We ran HISS on Pd₆CuAg₃Sb₂ (Cm, No. 8) (remark: doubtful: it includes the strain energy of another functional's geometry) and found that its energy relative to the composition-weighted average of Pd₃Ag₂Sb and Pd₃Cu₂Sb in their Cmmm forms is 14.29 meV/atom.